At the DFT-r2SCAN level, Mn₂CoS₄ (#12) (remark: not the ground state; doubtful: the cell isn't fully relaxed) shows a formation energy per atom of -0.77 eV/atom.
According to DFT-r2SCAN, AgRu₄MoNb₂ (#123) has a D(E) averaged from about 0.4 eV below to about 0.4 eV above E_F of 0.780 states/eV per atom.
According to DFT (LDA), an alpha-Ga₂O₃(0001) slab (film 9.0 angstroms in thickness) has a surface formation energy of 1.36 J m⁻².
According to DFT-HSE06, the (010) surface of CsVSSe2 (P-1) (13.1 Å film) has a calculated VBM–CBM gap of 1.86 eV.